Computed values

According to r²SCAN+rVV10//rev-vdW-DF2, HCOOH* → HCO* + OH* on the Ir(111) surface with 1.9 (EtCp) nm⁻² preadsorbed (1.61 nm² cell) (remark: the same calculation in rev-vdW-DF2 missed its lab check on clean surfaces' barriers) has an activation barrier from the adsorbed reactant of 0.11 eV and a reverse activation barrier from the separately adsorbed products of 0.29 eV. At the r²SCAN+rVV10//rev-vdW-DF2 level, CH3OH* dissociation into CH3* and OH* on Mo(321) with 3.6 preadsorbed N(CH3)2 per nm² (1.11 nm² cell) (remark: the same calculation in rev-vdW-DF2 missed its lab check on clean surfaces' barriers) shows an activation barrier from the adsorbed reactant of 0.72 eV, a reverse activation barrier from the separately adsorbed products of 3.17 eV, an energy of the transition state relative to the gas-phase reactant of 0.22 eV and an energy of the transition state less that on the clean surface, both relative to the gas of 0.65 eV. According to RPBE//rev-vdW-DF2, the reaction CHCHCHCH* → CHCHCCH* + H* on Hf/N-terminated HfN(100) has an activation barrier from the adsorbed reactant of 1.25 eV. At the r²SCAN+rVV10//rev-vdW-DF2 level, the surface reaction cyclo[C(CH2CH3)CH2CH2CH2CH](ads) → cyclo[C(CH2CH3)CH2CH2CHCH](ads) + H(ads) on RuAl(110) with mixed Al/Ru termination (remark: the same calculation in rev-vdW-DF2 missed its lab check; the slab's lower magnetic state isn't used) shows an activation barrier from the adsorbed reactant of 0.30 eV and an energy of the transition state relative to the gas-phase reactant of -1.31 eV. According to RPBE//rev-vdW-DF2, the reaction (EtCp)* → CH3CH2CCHCHCHCH* on Co/Si-terminated CoSi2(110) has an activation barrier from the adsorbed reactant of 0.97 eV. According to optB88-vdW//rev-vdW-DF2, SiH3Cl* → SiH3* + Cl* on NiSi2(111), Si-terminated, 1.7 PF3 nm⁻² precoverage (1.15 nm² cell) (remark: the same calculation in rev-vdW-DF2 missed its lab check on clean surfaces' barriers; only an estimate, as no saddle converged) has an activation barrier from the adsorbed reactant of 0.52 eV and an energy of the transition state less that on the clean surface, both relative to the gas of -0.16 eV. At the optB88-vdW//rev-vdW-DF2 level, the surface reaction Ru(dmbd)(CO)3* -> Ru(CH3C(CH)C(CH2)CH3)(CO)3* + H* over the (0001) facet of Ru precovered with 7.5 NH per nm² (1.59 nm² cell, dmbd: 2,3-dimethylbutadiene) (remark: the same calculation in rev-vdW-DF2 missed its lab check on clean surfaces' barriers; a ligand is bound by another atom than usual; the layer has a lower arrangement that the search missed) shows an activation barrier from the adsorbed reactant of 1.05 eV. According to optB88-vdW//rev-vdW-DF2, the bond scission step CoCl2* → CoCl* + Cl* on the Co/Si-terminated (100) facet of CoSi at an initial coverage of 5.1 I* per nm² (1.17 nm² cell) (remark: the same calculation in rev-vdW-DF2 missed its lab check on clean surfaces' barriers; the layer rearranges into a higher form than its reference, and a lower one may exist; the search may have missed a lower arrangement of the layer) has an activation barrier from the adsorbed reactant of 0.51 eV, a reverse activation barrier from the separately adsorbed products of 0.57 eV, an energy of the transition state relative to the gas-phase reactant of -1.32 eV and an energy of the transition state less that on the clean surface, both relative to the gas of 1.90 eV. At the optB88-vdW//rev-vdW-DF2 level, the reaction Ni(CH3C(CH2)CH3)Cl* → NiCl* + CH3C(CH2)CH3* on Al-terminated NiAl(100) (remark: the same calculation in rev-vdW-DF2 missed its lab check; a bond is so stretched that an adsorbate may be little more than its pieces; the barrier may be too low, as DFT didn't follow the whole path) shows an activation barrier from the adsorbed reactant of 0.61 eV. According to optB88-vdW//rev-vdW-DF2, the elementary step HCOOH* → COOH* + H* on PF3-covered Rh(111) with 3.0 preadsorbed PF3 per nm² (1.01 nm² cell) (remark: the same calculation in rev-vdW-DF2 missed its lab check on clean surfaces' barriers) has an activation barrier from the adsorbed reactant of 0.46 eV and a reverse activation barrier from the separately adsorbed products of 0.94 eV. According to RPBE//rev-vdW-DF2, the reaction Si2H6* → SiH3SiH2* + H* on Si-terminated PtSi(011) (axes b < a < c) precovered with 3.8 CH3 per nm² (1.58 nm² cell) (remark: the reactant is unbound in this method, so this means little) has an activation barrier from the adsorbed reactant of 0.37 eV. According to RPBE//rev-vdW-DF2, the reaction chd* → cyclo[CH2CHCHCHCHCH]* + H* on Si/Ti-terminated C54-TiSi2(131) (axes a < b < c) (chd: 1,3-cyclohexadiene) has an activation barrier from the adsorbed reactant of 0.71 eV and an energy of the transition state relative to the gas-phase reactant of 0.28 eV. At the r²SCAN+rVV10//rev-vdW-DF2 level, the reaction Ti(N(CH3)2)Cl2* → Ti(N(CH3)2)Cl* + Cl* on Si/Ti-terminated Ti5Si3(0001) (remark: the same calculation in rev-vdW-DF2 missed its lab check; run without spin, with rev-vdW-DF2's change with spin added; the program warned about an electronic state) shows an activation barrier from the adsorbed reactant of 0.45 eV. According to optB88-vdW//rev-vdW-DF2, the reaction Cu(hfac)(cod)* → Cu(CF3C(O)CC(CF3)O)(cod)* + H* on Al-terminated θ-CuAl2(001) precovered with 1.6 hfac per nm² (1.83 nm² cell, cod: 1,5-cyclooctadiene, hfac: hexafluoroacetylacetonate) (remark: the same calculation in rev-vdW-DF2 missed its lab check on clean surfaces' barriers; the surface itself rearranges; the layer rearranges into a higher form than its reference, and a lower one may exist; an adsorbed state may be short-lived; it may split as it lands) has an activation barrier from the adsorbed reactant of 2.25 eV. At the rev-vdW-DF2 level, the reaction SiBr2N(CH3)2* → SiBrN(CH3)2* + Br* on Si-terminated Mo5Si3(110) (remark: this method missed its lab check) shows an activation barrier from the adsorbed reactant of 0.27 eV. At the RPBE//rev-vdW-DF2 level, Si2H6* dissociation into SiH3SiH2* and H* on Si-terminated Mo3Si(110) with 17.0 preadsorbed O atoms per nm² (1.35 nm² cell) (remark: the surface itself rearranges; the layer rearranges into a lower form than its reference; it may split as it lands; the layer has a lower arrangement that the search missed; the barrier may be too high, as the path starts above the reactants' lowest state; counts from the reactant's rearranged layer; the top may be too high, as its layer is in a higher form than the reactant's; the search may have missed a lower arrangement of the layer; may include a further rebuilding of the surface; the reactant is unbound in this method, so this means little) shows an activation barrier from the adsorbed reactant of 4.43 eV. At the RPBE//rev-vdW-DF2 level, the step SiCl3OH* → SiCl3* + OH* on the tetragonal polymorph of MoSi2, (110) facet, Mo/Si-terminated shows an activation barrier from the adsorbed reactant of 0.81 eV and an energy of the transition state relative to the gas-phase reactant of 0.51 eV. According to r²SCAN+rVV10//rev-vdW-DF2, CH2CH(ads) → C2H2(ads) + H(ads) on clean Si-terminated ZrSi2(021), axes c < a < b (remark: the same calculation in rev-vdW-DF2 missed its lab check) has an activation barrier from the adsorbed reactant of 0.96 eV. According to RPBE//rev-vdW-DF2, the reaction Ni(CH2CHCH)(Cp)* → Ni(Cp)* + CH2CHCH* on Ni/Si-terminated NiSi(010) (axes b < a < c) (remark: an adsorbate's ring lies on the surface, and has nearly left its metal) has an activation barrier from the adsorbed reactant of 0.51 eV. At the rev-vdW-DF2 level, CH3NH_ads → CH2NH_ads + H_ads on aluminum-terminated Ni2Al3(10-11) (remark: this method missed its lab check; the barrier may be too low, as DFT didn't follow the whole path) shows an activation barrier from the adsorbed reactant of 1.34 eV. At the rev-vdW-DF2 level, the reaction Al(C2H5)2(Cp)* → Al(C2H5)(Cp)* + C2H5* on Al/Co-terminated CoAl(110) (remark: this method missed its lab check; an adsorbate's ring lies on the surface, and has nearly left its metal; the program warned about an electronic state; the top lies below the separated reactants or products) shows an activation barrier from the adsorbed reactant of -0.03 eV. According to RPBE//rev-vdW-DF2, the reaction AlH* → Al* + H* on Al-terminated D023-ZrAl3(110) has an activation barrier from the adsorbed reactant of 0.39 eV. At the optB88-vdW//rev-vdW-DF2 level, the reaction IrCl3* → IrCl2* + Cl* on Si-terminated IrSi(011) (axes b < a < c) precovered with 3.8 N(CH3)2 per nm² (1.57 nm² cell) (remark: the same calculation in rev-vdW-DF2 missed its lab check on clean surfaces' barriers; the layer rearranges into a higher form than its reference, and a lower one may exist; an adsorbed state may be short-lived; it may split as it lands; the saddle has no imaginary mode on a rigid slab; an earlier saddle may be higher) shows an activation barrier from the adsorbed reactant of 0.13 eV.